Simulation summary

1. (100) D022 VNi3 surface, 7.0 Å slab: PBEsol density of states within about 0.2 eV of the Fermi level 1.219 states/eV per atom
2. HfSeTe [P3m1, trigonal]: PBE+D3(BJ) lattice constant a 3.793 Å, lattice constant c 6.376 Å, density 8.048 g/cm³, mean distance to the nearest neighbour 2.732 Å, mean spacing of the layers 6.376 Å
3. (010) TiMo surface [Cmmm, orthorhombic], 9.3 Å slab: WC work function 4.66 eV
4. (101) rutile magnesium fluoride surface [P42/mnm, tetragonal], 7.7 Å slab: HSE06@PBE ionization energy 10.17 eV
5. W4S7Se [P3m1]: PBE+D3(BJ) lattice constant a 3.169 Å, lattice constant c 24.44 Å
6. Li2CdSiO4 [Pmm2]: PBEsol static dielectric constant 14.7
7. MgZn7O8 [Pm, monoclinic], neutral oxygen vacancy (site 2 of 8), vs. pure elements, 32 atoms/cell: PBE+D3(BJ) (remark: doubtful: it includes the strain energy of another functional's geometry) formation energy 4.28 eV
8. CrB [Cmcm], (001) surface, 11.6 Å film: PBEsol surface energy 4.33 J/m²